First-principles data

Within DD-r2SCANH with spin-orbit coupling, orthorhombic BaPdS2 [Cmcm, no. 63] is found to have a DD-r²SCANH E_g(min. direct) − E_g(fundamental) of 0.00 eV.
Within DFT (PBEsol), a (021)-oriented surface of orthorhombic Hf3SnC [Cmcm, no. 63] is found to have a γ_surf of 2.09 J/m².